Calculated properties

tetragonal Ac2NiO4 (actinium nickel oxide) (I4/mmm), T/K = 300 by r2SCAN+U -> frequency below which phonons contribute 50% of κ_L in 100 nm grains 82 1/cm, frequency below which phonons contribute 90% of κ_L in 100 nm grains 365 1/cm
monoclinic SrYCuS3 (strontium yttrium copper sulfide) (P21/m), T/K = 300 by r²SCAN -> frequency below which phonons contribute 50% of κ_L in 100 nm grains 56 1/cm, frequency below which phonons contribute 90% of κ_L in 100 nm grains 152 1/cm
monoclinic Dy2NiMnO6 (dysprosium nickel manganese oxide) (P21/c), T/K = 600 by r2SCAN+U -> frequency below which phonons contribute 50% of κ_L in 100 nm grains 73 1/cm, frequency below which phonons contribute 90% of κ_L in 100 nm grains 266 1/cm
YScO3 (P63cm), at 600 K by r²SCAN -> frequency below which phonons contribute 50% of κ_L in 100 nm grains 92 1/cm, frequency below which phonons contribute 90% of κ_L in 100 nm grains 240 1/cm
monoclinic Sr2HfSnO6 (strontium hafnium tin oxide) (P21/c), T/K = 300 by r²SCAN -> frequency below which phonons contribute 50% of κ_L in 100 nm grains 82 1/cm, frequency below which phonons contribute 90% of κ_L in 100 nm grains 321 1/cm
RbLaSeS (R3m), at 300 K by r2SCAN+rVV10 -> frequency below which phonons contribute 50% of κ_L in 100 nm grains 57 1/cm, frequency below which phonons contribute 90% of κ_L in 100 nm grains 104 1/cm
cubic LaMn3Ga4O12 (lanthanum manganese gallium oxide) (Im-3), T/K = 600 by r2SCAN+U -> frequency below which phonons contribute 50% of κ_L in 100 nm grains 82 1/cm, frequency below which phonons contribute 90% of κ_L in 100 nm grains 254 1/cm
orthorhombic BaGeOF4 (Pbcm), T/K = 600 by r²SCAN -> frequency below which phonons contribute 50% of κ_L in 100 nm grains 62 1/cm, frequency below which phonons contribute 90% of κ_L in 100 nm grains 519 1/cm